Simulation summary

Within r2SCAN+rVV10, AlCuP2Tl2 (Ibam) is found to have a formation energy of -0.19 eV per atom.